ordered Al0.5Ga0.5Te (space group Cm), ε_biax = +3% in the (001) plane by DD-r2SCANH → calculated E_g^dir 1.484 eV
V2AlC MAX phase (space group P63/mmc) by SevenNet-l3i5 (machine-learned potential) → V/N 12.1 Å3/atom